Ge-doped polar orthorhombic Hf0.5Zr0.5O2 (Pca2₁) with Ge on 6.25% of cation sites, (001) film at +2% biaxial strain, one quasi-random Hf15Zr15Ge2O64 cell, uniform polarization reversal with the polar and spacer layers swapping roles by r2SCAN+rVV10 => mean anion shift relative to the cation sublattice 0.409 angstrom, path-averaged Z* per anion -1.84 e
HfO2:Al (Pca2₁, 6.25% cation-site substitution, 1.56% of O sites vacant for charge balance), (001) film at -3% biaxial strain, one quasi-random Hf30Al2O63 cell, uniform polarization reversal with oxygen crossing the cation planes, through Pbcm by r2SCAN+rVV10 => mean anion shift relative to the cation sublattice 0.680 angstrom, path-averaged Z* per anion -1.96 e
Hf0.5Zr0.5O2:Mg (Pca2₁, 3.12% cation-site substitution, 1.56% of O sites vacant for charge balance), (111) film at -3% biaxial strain, one quasi-random Zr16Hf15MgO63 cell, uniform polarization reversal with oxygen crossing the cation planes, through Pbcm by r2SCAN+rVV10 => mean anion shift relative to the cation sublattice 0.683 angstrom, path-averaged Z* per anion -1.99 e
AlN (wurtzite), Zn content 8.33% and Si content 8.33% of cation sites, (0001) film at -1% biaxial strain, one quasi-random Al40Zn4Si4N48 cell, uniform polarization reversal through the layered hexagonal structure by r2SCAN+rVV10 => mean anion shift relative to the cation sublattice 1.224 angstrom, path-averaged Z* per anion -2.95 e
La–Ge co-doped polar o-phase ZrO2 (Pca2_1) with La on 12.5% and Ge on 6.25% of cation sites, compensated by vacancies on 3.12% of O sites, stress-free, one quasi-random Zr26La4Ge2O62 cell, uniform polarization reversal with oxygen crossing the cation planes, through Pbcm by r2SCAN+rVV10 (remark: the polar phase is strongly distorted; a more distorted form of the stress-free polar phase is lower; includes an atom's hop to another site) => mean anion shift relative to the cation sublattice 0.823 angstrom, path-averaged Z* per anion -2.01 e
Hf0.5Zr0.5O2:(Ga,Ta) in the polar Pca2₁ phase, on 3.12% and 3.12% of cation sites respectively, stress-free, one quasi-random Hf15Zr15GaTaO64 cell, uniform polarization reversal with oxygen crossing the cation planes, through Pbcm by r2SCAN+rVV10 => mean anion shift relative to the cation sublattice 0.715 angstrom, path-averaged Z* per anion -2.03 e
ZrO2:Mg (Pca2₁, 3.12% cation-site substitution, 1.56% of O sites vacant for charge balance), (001) film at -2% biaxial strain, one quasi-random Zr31MgO63 cell, uniform polarization reversal with the polar and spacer layers swapping roles by r2SCAN+rVV10 => mean anion shift relative to the cation sublattice 0.573 angstrom, path-averaged Z* per anion -2.05 e
polar orthorhombic (Pca21) ZrO2 with Y on 6.25% of the cation sites and F on 3.12% of the anion sites, stress-free, one quasi-random Zr30Y2O62F2 cell, uniform polarization reversal through the tetragonal structure by r2SCAN+rVV10 => mean anion shift relative to the cation sublattice 0.560 angstrom, path-averaged Z* per anion -1.90 e
Hf0.5Zr0.5O2:La (Pca2₁, 6.25% cation-site substitution, 1.56% of O sites vacant for charge balance), stress-free, one quasi-random Hf15Zr15La2O63 cell, uniform polarization reversal with the polar and spacer layers swapping roles by r2SCAN+rVV10 => mean anion shift relative to the cation sublattice 0.512 angstrom, path-averaged Z* per anion -1.95 e
Ce-doped polar orthorhombic HfO2 (Pca2₁) with Ce on 6.25% of cation sites, (111) film at +1% biaxial strain, one quasi-random Hf30Ce2O64 cell, uniform polarization reversal through the tetragonal structure by r2SCAN+rVV10 => mean anion shift relative to the cation sublattice 0.542 angstrom, path-averaged Z* per anion -1.93 e
polar orthorhombic (Pca21) Hf0.5Zr0.5O2 with Al on 6.25% of the cation sites and compensating vacancies on 1.56% of the O sites, (111) film at +2% biaxial strain, one quasi-random Hf15Zr15Al2O63 cell, uniform polarization reversal through the tetragonal structure by r2SCAN+rVV10 (remark: the tetragonal structure is distorted) => mean anion shift relative to the cation sublattice 0.396 angstrom, path-averaged Z* per anion -1.94 e
polar orthorhombic (Pca21) HfO2 with Al on 3.12% of the cation sites and F on 1.56% of the anion sites, stress-free, one quasi-random Hf31AlO63F cell, uniform polarization reversal with oxygen crossing the cation planes, through Pbcm by r2SCAN+rVV10 => mean anion shift relative to the cation sublattice 0.717 angstrom, path-averaged Z* per anion -2.01 e
polar orthorhombic (Pca21) ZrO2 with Si on 6.25% of the cation sites, (001) film at -3% biaxial strain, one quasi-random Zr30Si2O64 cell, uniform polarization reversal with the polar and spacer layers swapping roles by r2SCAN+rVV10 => mean anion shift relative to the cation sublattice 0.567 angstrom, path-averaged Z* per anion -2.03 e
Ti-doped polar orthorhombic Hf0.5Zr0.5O2 (Pca2₁) with Ti on 6.25% of cation sites, (001) film at -2% biaxial strain, one quasi-random Hf15Zr15Ti2O64 cell, uniform polarization reversal with the polar and spacer layers swapping roles by r2SCAN+rVV10 => mean anion shift relative to the cation sublattice 0.608 angstrom, path-averaged Z* per anion -2.04 e
polar orthorhombic (Pca21) Hf0.5Zr0.5O2 with La on 6.25% of the cation sites, Ge on 3.12% of the cation sites and compensating vacancies on 1.56% of the O sites, stress-free, one quasi-random Zr15Hf14La2GeO63 cell, uniform polarization reversal through the tetragonal structure by r2SCAN+rVV10 (remark: includes an atom's hop to another site) => mean anion shift relative to the cation sublattice 0.518 angstrom, path-averaged Z* per anion -1.96 e
orthorhombic Pca21 HfO2 in which Ce occupies 12.5% of the cation sites as a cluster of neighbouring dopants, stress-free, Hf28Ce4O64 cell, uniform polarization reversal with the polar and spacer layers swapping roles by r2SCAN+rVV10 => mean anion shift relative to the cation sublattice 0.531 angstrom, path-averaged Z* per anion -1.93 e
polar orthorhombic (Pca21) ZrO2 with Mg on 3.12% of the cation sites and compensating vacancies on 1.56% of the O sites, stress-free, one quasi-random Zr31MgO63 cell, uniform polarization reversal through the tetragonal structure by r2SCAN+rVV10 => mean anion shift relative to the cation sublattice 0.538 angstrom, path-averaged Z* per anion -1.97 e
wurtzite GaN with 33.3% In on the cation sublattice, (0001) film at +3% biaxial strain, one quasi-random Ga32In16N48 cell, uniform polarization reversal through the layered hexagonal structure by r2SCAN+rVV10 => mean anion shift relative to the cation sublattice 1.193 angstrom, path-averaged Z* per anion -3.08 e
Nb,N-codoped polar orthorhombic Hf0.5Zr0.5O2 (Pca2₁) with Nb on 12.5% of cation sites and N on 6.25% of anion sites, stress-free, one quasi-random Hf14Zr14Nb4O60N4 cell, uniform polarization reversal with the polar and spacer layers swapping roles by r2SCAN+rVV10 => mean anion shift relative to the cation sublattice 0.577 angstrom, path-averaged Z* per anion -2.03 e
polar orthorhombic (Pca21) ZrO2 with Y on 12.5% of the cation sites, Ce on 6.25% of the cation sites and compensating vacancies on 3.12% of the O sites, stress-free, one quasi-random Zr26Y4Ce2O62 cell, uniform polarization reversal through the tetragonal structure by r2SCAN+rVV10 (remark: the polar phase is strongly distorted; includes an atom's hop to another site) => mean anion shift relative to the cation sublattice 0.333 angstrom, path-averaged Z* per anion -1.99 e
polar orthorhombic (Pca21) HfO2 with Gd on 12.5% of the cation sites and Nb on 12.5% of the cation sites, stress-free, one quasi-random Hf24Gd4Nb4O64 cell, uniform polarization reversal with the polar and spacer layers swapping roles by r2SCAN+rVV10 => mean anion shift relative to the cation sublattice 0.566 angstrom, path-averaged Z* per anion -1.96 e
wurtzite Al0.75Sc0.25N with Ti on 12.5% of the cation sites and compensating vacancies on 4.17% of the cation sites, stress-free, one quasi-random Al28Sc12Ti6N48 cell, uniform polarization reversal through the layered hexagonal structure by r2SCAN+rVV10 => mean anion shift relative to the cation sublattice 0.844 angstrom, path-averaged Z* per anion -3.07 e
polar orthorhombic (Pca21) HfO2 with Lu on 12.5% of the cation sites and compensating vacancies on 3.12% of the O sites, stress-free, one quasi-random Hf28Lu4O62 cell, uniform polarization reversal through the tetragonal structure by r2SCAN+rVV10 (remark: the tetragonal structure is distorted) => mean anion shift relative to the cation sublattice 0.469 angstrom, path-averaged Z* per anion -1.97 e
HfO2:Pb (Pca2₁, 9.38% cation-site substitution, 4.69% of O sites vacant for charge balance), stress-free, one quasi-random Hf29Pb3O61 cell, uniform polarization reversal with the polar and spacer layers swapping roles by r2SCAN+rVV10 => mean anion shift relative to the cation sublattice 0.495 angstrom, path-averaged Z* per anion -1.93 e